- trigonal CdZnSeTe in P3m1, neutral point defect Cd_Te, supercell size: 36 atoms, reference: pure elements: PBE+D3(BJ) (remark: doubtful: it includes the strain energy of another functional's geometry) formation energy 3.50 eV
- WMoS2Se2 in P-6m2, neutral Mo vacancy, 24-atom cell, from the pure elements: rev-vdW-DF2 (remark: doubtful: it includes the strain energy of another functional's geometry) formation energy 6.59 eV
- rhombohedral In3GaO6 in R3, neutral point defect F_i, supercell size: 40 atoms, reference: pure elements: SevenNet-0 (machine-learned potential) formation energy -0.12 eV
- SiGe in P3m1, neutral Si vacancy (site 3 of 4), 32-atom cell, Ge-rich: GGA-PBEsol (remark: doubtful) formation energy 2.45 eV